First-principles data

When calcite-type CMnO3 ([0001] axis strained uniaxially by +1%) is calculated with PBEsol (remark: doubtful), the directional harmonic mean hole mass ⟨1/m_h*⟩⁻¹ is 3.161 m₀.

We ran rev-vdW-DF2 on AuCl3 in P21/c ((001) in-plane biaxial strain of +3%, no out-of-plane cell relaxation) and found that its computed minimum vertical band gap is 1.185 eV.

We ran HSE06 on CoO6PdSr in P-31m ([0001] axis strained uniaxially by +1%) and found that its largest local magnetic moment (spin contribution) is 1.097 μ_B.

When AsFe3 in Pm-3n is calculated with r2SCAN, the electronic density of states near the Fermi level (within about 0.2 eV) is 0.562 states/eV per atom, the DOS spin polarization near E_F is -33.76 % and the largest local magnetic moment (spin contribution) is 2.765 μ_B.

When FeO6Sb2 in P-31m is calculated with r2SCAN, the v_t (polycrystal) is 3.150 km/s and the elastic Debye temperature θ_D is 461.2 K.

We ran MS2 on ordered Hf0.5Zr0.5NbGa in P4/nmm (remark: doubtful: it includes the strain energy of another functional's geometry) and found that its configurational energy (P4/mmm ordering taken as zero) is -0.306 meV/atom.

When Co2Cr2Nb3V in Cmcm is calculated with PBEsol, the formation energy from the elements is -0.04 eV/atom.

We ran SOGGA on CoNi3Ru6 in P4mm ((001) in-plane biaxial strain of -3.6%, no out-of-plane cell relaxation) and found that its electronic density of states near the Fermi level (within about 0.2 eV) is 1.233 states/eV per atom and its DOS spin polarization near E_F is -3.13 %.

When PtS6Te2 in C2/m ([010] axis strained uniaxially by -0.75%) is calculated with PET-MAD-S 1.6+D3(BJ) (machine-learned potential), the volume is 23.1 Å^3/atom.

When Hf2RuNiBi2 in I-42d is calculated with SevenNet-0 (machine-learned potential), the lowest zone-center optical phonon frequency (negative if imaginary) is 53.70 1/cm.

We ran rev-vdW-DF2 on GaIn2SSe2 in P3m1 (strained +1.2% in shear between [1-100] and [0001]) and found that its directional harmonic mean hole mass ⟨1/m_h*⟩⁻¹ is 0.123 m₀, its total energy per atom referenced to zero strain is 0.127 meV/atom and its shear stress component is 0.130 GPa.

We ran HSE06+D3(BJ) on C6H4Br2O2S in Pc ((001) in-plane biaxial strain of +2%, no out-of-plane cell relaxation) and found that its computed energy gap is 4.08 eV.

We ran r2SCAN on Ba2S4Si in Ama2 and found that its mass density is 3.579 g/cm^3, its mean nearest-neighbour distance is 2.382 Å, its lattice parameter a is 10.15 Å, its length of lattice vector b is 10.64 Å, its unit cell dimension c is 7.404 Å and its mean distance between the Ba site and its first-shell neighbors is 3.193 Å. When Ba2S4Si (orthorhombic, Pnma) is measured, the density is 3.93 g/cm³ (X-ray density).

When Y2Mg3Si2 in C2/m is calculated with LDA (remark: doubtful: it includes the strain energy of another functional's geometry), the formation energy from the elements is -0.49 eV/atom.

When CsNa2Sb in Fm-3m is calculated with PBEsol+D3, the formation energy from the elements is -0.41 eV/atom.

When Al8Pb in I4/mmm (with the lattice vectors of Al8Ge) is calculated with r2SCAN, the computed energy gap is 0.00 eV.